Formula & Symmetry & Method & Density ρ [g/cc] & Average nearest-neighbour interatomic distance [Å] & Unit-cell parameter a [Å] & b lattice parameter [Å] & Cell parameter along the c axis [Å] & ⟨d⟩ from the Al site to its 2 NNs [Å] \\
\hline
Al₃NSb₂ & Immm & rev-vdW-DF2 & 4.842 & 2.333 & 3.014 & 4.783 & 16.10 & 2.151 \\